Computed values

According to PET-OMat-S (machine-learned potential), Ba2Sr2TeSe3 (space group P4mm) (2 + 2 superlattice) has a modulus of rigidity (Hill average) of 21.49 GPa, a Young's modulus (Voigt–Reuss–Hill average) of 53.48 GPa, an isotropic Poisson ratio (VRH) of 0.244, a longitudinal sound velocity v$_{l}$ (polycrystalline) of 3.696 km s⁻¹, a polycrystalline transverse sound velocity of 2.150 km s⁻¹ and a Debye temperature from elastic constants of 214.4 K.